Simulation summary

According to r²SCAN+rVV10, the reaction O-[C3H9Si]* + Ru(EtCp)2 → O-Ru(EtCp)* + [C3H9Si]EtCp (Ru(EtCp)2 = bis(ethylcyclopentadienyl)ruthenium) at a full inhibitor layer of (dimethylamino)trimethylsilane (bound by SiMe3(NMe2) + H* → SiC3H9* + C2H7N; 2.5 per nm²), less one molecule per cell, on non-crystalline HfO2 with 6.7 surface OH groups per square nanometer (1.19 nm² cell) (remark: an unconfirmed saddle; one patch of a glass that a learned potential made) has a transition-state Si–C distance (reacting atoms) of 2.17 angstrom, a transition-state Ru–O distance (reacting atoms) of 2.07 angstrom, a transition-state Si–O distance (reacting atoms) of 3.09 angstrom, a d(Ru–C)_TS, shortest of 5 reacting pairs of 2.09 angstrom and a longest of the 5 reacting Ru–C distances at the transition state of 3.19 angstrom.
At the r²SCAN+rVV10 level, the etch step *ReCl3 + *Cl → ReCl4(g) (the Re is an adatom, and takes Cl from the terrace) on Re(0001) with 3.8 Cl per nm² on its terrace (1.05 nm² cell) (remark: not checked against measurements; a higher saddle may lie on the way; a structure isn't fully relaxed; the path was followed in a higher electronic state) shows a forward activation energy of 0.76 eV and a backward barrier from the adsorbed product state of 0.33 eV.
According to ωB97M-V/SMD//B3LYP-D4, Si–N bond scission by aqueous HF/H3PO4 in the SiN_x model cluster SiF3-N(SiH3)2 (3 further explicit waters, etchant at 1 mol/L, its parts already together, associative path) (remark: this method missed its lab check; ωB97M-V's Si-N barriers are far below those from measured etch rates) has a Gibbs free energy barrier at 25 °C (largest rise from the reactants or any preceding minimum, including off-path minima) of 47.8 kJ/mol and a log10 of the Eyring rate constant per bond (s⁻¹) at 25 °C and 1 M preassociated etchant of 4.4.
At the r²SCAN level, an O atom (bonded to 4 Zn; 2.61 Å from the defect) at an O vacancy (charge 0; the missing O was bonded to 4 Zn; nearest metals Zn at 1.5 Å, Zn at 1.6 Å, Zn at 2.3 Å, Zn at 2.4 Å and Zn at 3.6 Å) in a-Ga-Zn-O (cation ratio Ga:Zn = 1:5) (remark: such values missed their lab check; a learned potential made the glass) shows an oxygen-17 quadrupolar coupling C_Q of 1.99 MHz and a quadrupolar asymmetry of 0.75.
At the optB88-vdW//rev-vdW-DF2 level, the reaction Al(N(CH3)2)(acac)* → Al(acac)* + N(CH3)2* on Al-terminated RuAl(100) (acac: acetylacetonate) (remark: the same calculation in rev-vdW-DF2 missed its lab check) shows an activation barrier relative to the adsorbed reactant of 1.17 eV.
At the r²SCAN+rVV10//PBE0-D3(BJ) level, the gas-phase reaction Si(CH3)3(OC(CH3)(CHC(CH3)(O))) → Si(CH2)(CH3)(OC(CH3)(CHC(CH3)(O))) + CH4 (remark: the same calculation in ωB97M-V missed its lab check on main-group barriers) shows a ΔH‡(298 K), single step of 282.5 kJ/mol.
At the ωB97M-V//ωB97X-D3(BJ) level, dissociative electron ionisation of an isolated HfCl4(PH3) molecule into HfCl4⁺, neutral PH3 and 2 outgoing electrons (remark: not checked against measurements) shows a thermochemical onset at 0 K of 11.79 eV.
According to rev-vdW-DF2, bond cleavage in MoO2* forming MoO* + O* on Si-terminated tetragonal MoSi2(112) after preadsorption of 12.1 O atoms nm⁻² (1.24 nm² cell) (remark: this method missed its lab check on clean surfaces' barriers; the surface itself rearranges; the layer rearranges into a higher form than its reference, and a lower one may exist; the layer has a lower arrangement that the search missed; may include a further rebuilding of the surface) has an activation barrier relative to the adsorbed reactant of 1.15 eV.
According to r²SCAN + transition-state theory with r²SCAN vibrations, interstitial Ta in Al3Ta (space group I4/mmm) (D022 structure) (remark: this method missed its lab check on diffusion in compounds; its lowest form is Ta on Al's site plus Al interstitial) has a log10 of the defect diffusion coefficient along the c axis in cm²/s at 300 °C of -22.4.
According to HSE06, a vacancy of O next to a vacancy of O in beta-Ga2O3 (space group C2/m) (on the O site with 3 Ga neighbours at a mean 1.91 Å and the O site with 4 Ga neighbours at a mean 2.01 Å, net spin 1 μB at charge +3 and 0 μB at charge +2, in a metastable form at charge +2) (remark: one charge is never the lowest (negative U); the pair isn't bound at some charges; the host also self-traps holes; such energies were too low in their lab check) has a vertical optical emission energy, defect to valence band, charge +2 before capture of 0.36 eV and a vertical optical transition energy for hole ionization at q = +3 of 3.10 eV.
At the optB88-vdW//rev-vdW-DF2 level, the CHC(ads) layer on ScSi(010) (Sc/Si-term., c < a < b) (1.16 nm² cell) (remark: not checked against measurements; the surface itself rearranges; at best metastable in rev-vdW-DF2) shows a mean energy of formation per adsorbate from CH4(g) and H2(g) at 9.5 per nm² of 3.50 eV.
According to optB88-vdW//rev-vdW-DF2, CH3C(CH)C(CH2)CH3 on Ru(10-15) (remark: the same calculation in rev-vdW-DF2 missed its lab check) has an E_f (vs. CH4(g), H2(g)) of 3.61 eV.
At the r²SCAN level, Si_Zn with added H near the a-Al2O3/a-InGaZn4O7 interface (2.6 Å into the amorphous InGaZn4O7 from interface 1) (remark: one site in one model; this method missed its lab check) shows an O–H separation at charge state +3 of 0.967 angstrom, a harmonic O-H stretch wavenumber, charge state +3 of 3716 cm⁻¹, an anharmonic O-H stretch LVM frequency, charge state +3 of 3533 cm⁻¹, a harmonic O–D stretching frequency, charge state +3 of 2705 cm⁻¹ and an anharmonic O-D stretching frequency, charge state +3 of 2608 cm⁻¹.
At the r²SCAN+rVV10 level, the reaction HfCl4 → HfCl3* + Cl* at a full inhibitor layer of 3-hexyne (bound by hexyne → C6H9* + ½ H2; 2.7 per nm²) on clean Cu(111) surface (1.48 nm² cell) (remark: the inhibitors move aside, over an unknown barrier) shows a transition-state Hf–Cl distance (reacting atoms) of 3.48 angstrom and a transition-state Cl–Cu distance (reacting atoms) of 2.57 angstrom.
According to rev-vdW-DF2//r²SCAN+rVV10, the reaction C2H5* → C2H5(g) (desorption of a radical) at a surface N atom on H-precovered GaN(000-1), reaction site excepted (H on three top atoms in four, a neighbouring N bears H, 1.05 nm² cell) (remark: not checked against measurements) has an E_des of 3.76 eV.
According to LAK on r²SCAN geometries, an O atom (bonded to 2 In and 1 Zn; 2.87 Å from the defect) at an O vacancy holding one H (charge +1; as H on metal; the missing O was bonded to 2 In and 1 Zn; nearest metals In at 2.1 Å, In at 2.1 Å, Zn at 2.7 Å, Zn at 3.6 Å and Zn at 3.6 Å) in amorphous InGaZnO4 of low density (5.53 g/cm³) (remark: such values missed their lab check; a learned potential made the glass) has an oxygen-17 quadrupolar coupling C_Q of 3.79 MHz.